First-principles data

Crystal, Case, Method, Remark, Adsorption energy before reaction (negative if bound) [eV], Reaction energy (from the separated reactants to the separated products) [eV], "Reaction energy (from the separated reactants to the separated products, at the best site found) [eV]", "Reaction energy (from the separated reactants to the adsorbed products, before desorption) [eV]", Desorption energy of the gaseous product [eV]
(101)-oriented alpha-cristobalite SiO2 with a silanol number of 4.9 OH/nm2 (all single silanols), "reaction O-InMe(dmp)* + H2O → O-In(OH)(dmp)* + CH4 (co-reactant's ligand exchange; following O-H* + InMe2(dmp) → O-InMe(dmp)* + CH4; the grafted In is bonded to one O of the surface; dmp = 3-dimethylaminopropyl), cell area 1.63 nm²", r²SCAN+rVV10, not checked against measurements, -0.75, -0.75, -0.99, -0.92, 0.17